First-principles data

| Formula | System | Theory | Remark | Clean-wall barrier for an equal wall area [eV] |
|---|---|---|---|---|
| nitrogen vacancy point defect sitting on the 180° wall between polar domains, wall plane (21-30), in AlN with the wurtzite (B4) structure | inversion domain boundary (IDB*) stepping via migration of its kinks, kink spacing 2½ cells, +4% biaxial strain normal to the polar axis, q = +1, 83 Å² of wall per defect | r2SCAN on r2SCAN+rVV10 geometries | not checked against measurements | 0.678 |
| Gd in place of Hf at the 180° domain wall on (100) in polar orthorhombic (Pca21) Hf0.5Zr0.5O2 | with the tetragonal pattern reversed and the polar layers in register, cations ordered in planes that alternate along c, charge -1, defect at (0, 0, 0) of the non-polar parent's cell, one defect per 51 Å² of wall, wall moving with oxygen crossing the cation plane | PBEsol on r2SCAN+rVV10 geometries | not checked against measurements | 0.116 |
| hydrogen substituted on the oxygen site at the 180° domain wall on (010) in ferroelectric Pca2_1 HfO2 | defect of charge +1 at the 4-coordinated O site (0.25, 0.25, 0.25) in paraelectric parent coordinates, one per 53 Å² of wall, tetragonal pattern unreversed, polar layers unshifted, oxygen staying within its cation tetrahedron as the wall advances | LDA on r2SCAN+rVV10 geometries | not checked against measurements | 0.191 |
| Al substituting for Hf paired with an O vacancy at the 180° domain wall on (100) in polar orthorhombic (Pca2₁) HfO2 | with the tetragonal pattern reversed and the polar layers in register, charge +1, defect at (0, 0, 0) and (0.25, -0.25, -0.25) of the non-polar parent's cell, 3-fold O site, one defect per 51 Å² of wall, wall moving with oxygen crossing the cation plane | r2SCAN+rVV10 | not checked against measurements | 0.097 |
| V_O at the 180° domain wall parallel to (100) in the polar orthorhombic Pca2₁ phase of Hf0.5Zr0.5O2 | X2^- mode keeps its sign across the DW, polar layers unshifted, [001] layered cation ordering, q = +2, O_4c site at (0.25, 0.25, 0.25) in the nonpolar reference cell, 1 defect/51 Å² of DW, DW motion by O shifts inside the cation tetrahedra | r2SCAN on r2SCAN+rVV10 geometries | not checked against measurements; depends on the cell's width | 0.292 |
| gadolinium substituted on the zirconium site at the 180° domain wall on (010) in ferroelectric Pca2_1 ZrO2 | tetragonal motif maintained across the boundary, polar layers not offset, defect with charge -1 at (0, 0, 0) in the paraelectric parent cell, 54 Å² of boundary per defect, boundary motion via O ions shifting inside their own cation tetrahedra | PBEsol on r2SCAN+rVV10 geometries | not checked against measurements | 0.098 |
| paired Sc_Al and O_N substituents at the 180° DW on (11-20) in wz-AlN | armchair inversion DW, two-site defect carrying charge +1 at (0.333, 0.667, 0) and (-0.333, 0.333, 0) in the high-symmetry nonpolar cell, 1 per 107 Å² of DW, motion in the flat-wall approximation | HSE06 on r2SCAN+rVV10 geometries | not checked against measurements | 2.017 |
| interstitial proton bonded to nitrogen at a (10-10)-oriented 180° domain wall of wurtzite AlN | IDB* zigzag wall, q = +1, 185 Å² of wall per defect, wall kept planar as it moves | r2SCAN+rVV10 | not checked against measurements | 6.034 |
| Ga vacancy complexed with substitutional O on the N site at the 180° (10-10) domain wall in wurtzite GaN | zigzag inversion domain boundary (IDB*), charge state q = -2, defect at fractional coordinates (0.333, 0.667, 0) and (-0.333, 0.333, 0) of the non-polar parent cell, one defect per 99 Å² of wall, planar wall motion | r2SCAN+rVV10 | not checked against measurements | 3.439 |
| Al in place of Ti at the head-to-tail 90° domain wall on (101) in tetragonal PbTiO3 | charge -1, defect at (0.5, 0.5, 0.5) of the non-polar parent's cell, one defect per 89 Å² of wall | PBEsol on r2SCAN+rVV10 geometries | not checked against measurements; a lower bound | 0.047 |
| Al in place of Hf paired with a vacancy of O at the 180° domain wall on (100) in polar orthorhombic (Pca21) Hf0.5Zr0.5O2 | with the tetragonal pattern kept and the polar layers in register, cations ordered in planes that alternate along c, charge +1, defect at (0, 0, 0) and (0.25, -0.25, 0.25) of the non-polar parent's cell, 3-fold O site, one defect per 51 Å² of wall, wall moving with oxygen staying in its cation tetrahedron | HSE06 on r2SCAN+rVV10 geometries | not checked against measurements; depends on the cell's width | 0.297 |
| Gd substituting for Hf paired with an O vacancy at the 180° domain wall on (010) in polar orthorhombic (Pca2₁) HfO2 | tetragonal mode preserved across the wall, polar layers in registry, charge state +1, defect pair at (0, 0, 0) and (0.25, -0.25, 0.25) in the nonpolar parent cell, 3-fold coordinated O site, one pair per 53 Å² of wall, wall motion with O remaining inside its cation tetrahedron | r2SCAN+rVV10 | not checked against measurements | 0.264 |
| Y substituting for Zr paired with an O vacancy at the 180° domain wall on (010) in polar orthorhombic (Pca2₁) ZrO2 | tetragonal mode preserved across the wall, polar layers in registry, charge state +1, defect pair at (0, 0, 0) and (-0.25, -0.25, -0.25) in the nonpolar parent cell, 3-fold coordinated O site, one pair per 54 Å² of wall, wall motion with O remaining inside its cation tetrahedron | r2SCAN on r2SCAN+rVV10 geometries | not checked against measurements | 0.056 |
| Y substituting for Hf paired with an O vacancy at the 180° domain wall on (010) in polar orthorhombic (Pca2₁) HfO2 | tetragonal mode preserved across the wall, polar layers in registry, charge state +1, defect pair at (0, 0, 0) and (0.25, -0.25, 0.25) in the nonpolar parent cell, 3-fold coordinated O site, one pair per 53 Å² of wall, wall motion with O remaining inside its cation tetrahedron | LDA on r2SCAN+rVV10 geometries | not checked against measurements | 0.191 |
| La substituting for Hf paired with an O vacancy at the 180° domain wall on (010) in polar orthorhombic (Pca2₁) HfO2 | for a complex in the +1 charge state at (0, 0, 0) and (0.25, -0.25, -0.25) of the nonpolar parent cell, one per 53 Å² of wall, 3-fold oxygen site, tetragonal distortion inverted, polar layers in registry, Pbca-like wall advancing as O moves through the cation plane | r2SCAN on r2SCAN+rVV10 geometries | not checked against measurements | 0.856 |
| wurtzite AlN with Cd replacing Al at the 180° domain wall on (10-10) | IDB* zigzag wall, q = -1, 93 Å² of wall per defect, wall kept planar as it moves | HSE06 on r2SCAN+rVV10 geometries | not checked against measurements | 3.071 |
| wurtzite AlN with Hf replacing Al at the 180° domain wall on (21-30) | inversion domain boundary (IDB*) stepping via migration of its kinks, kink spacing 2½ cells, +2% biaxial strain normal to the polar axis, q = +1, 82 Å² of wall per defect | LDA on r2SCAN+rVV10 geometries | not checked against measurements | 0.779 |
| nitrogen vacancy point defect sitting on the 180° wall between polar domains, wall plane (10-10), in GaN with the wurtzite (B4) structure | IDB* zigzag wall, q = +3, 99 Å² of wall per defect, wall kept planar as it moves | HSE06 on r2SCAN+rVV10 geometries | not checked against measurements | 3.425 |
| Y_Hf–V_O complex at the head-to-tail 90° (011) domain wall in orthorhombic Pca21 Hf0.5Zr0.5O2 | a twin that exchanges b and c, by the operation (a,c,b), cations ordered in planes that alternate along a, charge +1, defect at (0, 0, 0) and (0.25, -0.25, -0.25) of the non-polar parent's cell, 3-fold O site, one defect per 75 Å² of wall, wall moving with oxygen staying in its cation tetrahedron | HSE06 on r2SCAN+rVV10 geometries | not checked against measurements | 0.041 |
| tungsten substituted on the hafnium site at the 180° domain wall on (010) in ferroelectric Pca2_1 Hf0.5Zr0.5O2 | wall propagation with O ions staying in their original cation tetrahedra, tetragonal pattern conserved, in-register polar layers, layer-by-layer cation alternation along the c axis, defect in charge state +2 at (0, 0, 0) of the nonpolar parent phase's cell, 1 defect per 53 Å² of domain wall | LDA on r2SCAN+rVV10 geometries | not checked against measurements | 0.080 |
| interstitial O at the 180° domain wall on (010) in polar orthorhombic (Pca21) HfO2 | tetragonal motif maintained across the boundary, polar layers not offset, defect with charge -2 at (0, 0, 0.5) in the paraelectric parent cell, 53 Å² of boundary per defect, boundary motion via O ions shifting inside their own cation tetrahedra | r2SCAN+rVV10 | not checked against measurements | 0.264 |
| nitrogen substituted on the oxygen site at the 180° domain wall on (010) in ferroelectric Pca2_1 Hf0.5Zr0.5O2 | X2^- mode keeps its sign across the DW, polar layers unshifted, [001] layered cation ordering, q = -1, O_3c site at (0.25, 0.75, 0.25) in the nonpolar reference cell, 1 defect/53 Å² of DW, DW motion by O shifts inside the cation tetrahedra | HSE06 on r2SCAN+rVV10 geometries | not checked against measurements | 0.145 |
| carbon substituted on the oxygen site at the 180° domain wall on (010) in ferroelectric Pca2_1 Hf0.5Zr0.5O2 | X2^- mode changes sign across the DW, polar layers unshifted (locally Pbca), [001] layered cation ordering, q = -2, O_3c site at (0.25, 0.75, 0.25) in the nonpolar reference cell, 1 defect/53 Å² of DW, DW motion by O shifts across the cation plane | PBEsol on r2SCAN+rVV10 geometries | not checked against measurements | 0.729 |
| wurtzite GaN with Mg replacing Ga at the 180° domain wall on (10-10) | IDB* zigzag wall, q = -1, 197 Å² of wall per defect, wall kept planar as it moves | LDA on r2SCAN+rVV10 geometries | not checked against measurements | 6.737 |
| hydrogen substituted on the oxygen site at the 180° domain wall on (010) in ferroelectric Pca2_1 Hf0.5Zr0.5O2 | X2^- mode keeps its sign across the DW, polar layers unshifted, [001] layered cation ordering, q = +1, O_3c site at (0.25, 0.75, 0.25) in the nonpolar reference cell, 1 defect/53 Å² of DW, DW motion by O shifts inside the cation tetrahedra | LDA on r2SCAN+rVV10 geometries | not checked against measurements | 0.080 |
| B in place of Al paired with O in place of N at the 180° domain wall on (10-10) in wurtzite AlN | the zigzag inversion boundary IDB*, charge +1, defect at (0.333, 0.667, 0) and (0.333, 0.667, -0.5) of the non-polar parent's cell, one defect per 93 Å² of wall, wall moving held flat | PBEsol on r2SCAN+rVV10 geometries | not checked against measurements | 2.868 |
| Ca in place of Hf at the 180° domain wall on (010) in polar orthorhombic (Pca21) Hf0.5Zr0.5O2 | with the tetragonal pattern reversed and the polar layers in register, which is locally Pbca, cations ordered in planes that alternate along c, charge -2, defect at (0, 0, 0) of the non-polar parent's cell, one defect per 53 Å² of wall, wall moving with oxygen crossing the cation plane | HSE06 on r2SCAN+rVV10 geometries | not checked against measurements | 0.849 |
| Al substituting for Zr paired with an O vacancy at the 180° domain wall on (010) in polar orthorhombic (Pca2₁) ZrO2 | tetragonal mode preserved across the wall, polar layers in registry, charge state +1, defect pair at (0, 0, 0) and (-0.25, -0.25, 0.25) in the nonpolar parent cell, 3-fold coordinated O site, one pair per 54 Å² of wall, wall motion with O remaining inside its cation tetrahedron | r2SCAN on r2SCAN+rVV10 geometries | not checked against measurements | 0.056 |
| tetragonal BaTiO3 with W replacing Ti at the 180° domain wall on (100) | SrTiO3-clamped a and b axes, net charge +2 on the defect, crystal coordinates (0.5, 0.5, 0.5) in the non-polar parent cell, defect density on the wall 1 per 65 Å², wall moving as a whole flat front | r2SCAN+rVV10 | not checked against measurements | 0.296 |
| Mo_Nb defect at the (11-20) 180° domain wall in R3c LiNbO3 | Y-wall, charge state +1, defect site (0.5, 0.5, 0.5) in rhombohedral coordinates of the non-polar reference structure, 82 Å² wall area per defect | PBEsol on r2SCAN+rVV10 geometries | not checked against measurements | 0.172 |
| La in place of Ba at the 180° domain wall on (100) in tetragonal BaTiO3 | with a and b clamped to SrTiO3, charge +1, defect at (0, 0, 0) of the non-polar parent's cell, one defect per 65 Å² of wall, wall moving held flat | LDA on r2SCAN+rVV10 geometries | not checked against measurements; may not be converged with the cell's length | 0.350 |
| wurtzite AlN with C replacing N at the 180° domain wall on (11-20) | (11-20) armchair IDB, defect in the -1 charge state, 107 Å² of wall per defect, wall constrained to stay flat while moving | r2SCAN on r2SCAN+rVV10 geometries | not checked against measurements | 2.048 |